Calculated properties

crystal, case, functional, remark, result
low quartz (silica), "Hf incorporated on the Si sublattice adjacent to Na in an interstitial position, lowest-energy configuration for each charge state", r²SCAN, not checked against measurements, "lowest principal value of the elastic dipole (positive if it expands the crystal) (charge +1, Fermi level at the valence band top) 2.1 eV; middle principal value of the elastic dipole (positive if it expands the crystal) (charge +1, Fermi level at the valence band top) 7.2 eV; highest principal value of the elastic dipole (positive if it expands the crystal) (charge +1, Fermi level at the valence band top) 16.0 eV"
O_i near the a-HfO2/a-InGaZn4O7 interface, "0.1 Å into a-HfO2 from interface 2, q = +2: 1 O neighbors, q = -2: 2 Hf + 1 In neighbors, EF = E_VBM(a-InGaZn4O7), O2 molecule reference", HSE, one site in one model; the defect moves or rebonds away from this site; its depth differs with its charge; not checked against measurements, formation energy (charge -1) 3.33 eV
amorphous In-Zn mixed oxide with a molar In-to-Zn ratio of 2:1, "O atom (bonded to 3 In and 1 Zn; 2.22 Å from the defect) at interstitial H (charge -1; as a hydroxyl; nearest metals Zn at 2.2 Å, In at 2.3 Å, In at 2.4 Å, In at 2.6 Å and Zn at 2.7 Å)", HSE06 on r²SCAN geometries, "such values missed their lab check; a learned potential made the glass; it may ionize in a larger cell; metals trap two of the electrons, and in HSE06 such forms are almost never as stable as charge +1; includes a lasting rearrangement of the glass", quadrupole coupling C_Q of ¹⁷O 4.16 MHz
amorphous Ga-Zn mixed oxide with a molar Ga-to-Zn ratio of 1:2, "Ga atom (bonded to 4 O at 1.81 to 1.90 Å), quenched, defect-free, sample ID 4", LAK on r²SCAN geometries, such values missed their lab check; a learned potential made the glass, quadrupole coupling C_Q of ⁷¹Ga 19.2 MHz
cubic dysprosium oxide, "Bi incorporated on the Dy sublattice, 8a site, CN = 6 (O), d_avg = 2.28 Å", r²SCAN, -, "distance from the Bi atom to its nearest neighbour, O (charge +2) 2.14 Å; displacement of the Bi atom from the lattice site (charge +2) 0.01 Å"
diamond (carbon), "substitutional Mn, charge +1, spin 1, about C3v symmetry, nucleus: C with 3 C at 1.51 Å and 1 Mn at 1.77 Å, 1.77 Å from the atom with the most spin, mean of 4 alike", PBEsol on HSE06 geometries, -, isotropic ¹³C hyperfine coupling a -13.3 MHz; axial ¹³C hyperfine coupling b (A∥ = a + 2b) -0.40 MHz; net spin on the atom (in its Voronoi cell) -0.025 electrons
"O-covered buckled-dimer Si0.5Ge0.5(100)-p(2×2) (13.1 O per nm², starting from the bare surface)", in-plane supercell area: 1.23 nm2, r²SCAN+rVV10, "a rebuilt layer, which a real surface needn't reach; from a provisional projection; one random arrangement of the alloy", mean ICOHP of the intact back bonds to Ge before the modification (surface Si bonded to 2 O of the added atoms) -5.12 eV; mean ICOHP of the intact back bonds to Ge after the modification (surface Si bonded to 2 O of the added atoms) -5.44 eV
"InGaZnO4 (amorphous, 6.9 surface OH per nm²)", "surface O atom (bonded to 2 Zn, and to Zr of the adsorbate; accepting an H bond from O; 1.7 Å below the adsorbate-free surface's top heavy atom) beside the adsorbed product of the step O-H* + O-Zr(NMe2)3* → (O)2Zr(NMe2)2* + HNMe2 (earlier: Zr(NMe2)4 binds at O-H and loses NMe2 as HNMe2), adsorbate coverage of 0.86 per nm²", r²SCAN on r²SCAN+rVV10 geometries, "one small patch, and a learned potential made the glass; the surface is metastable, as it has a lower form; the product may have lower forms", "Bader charge of O (ground state) -1.28 e; Bader charge of O (with the core hole, counting its charge) -0.80 e"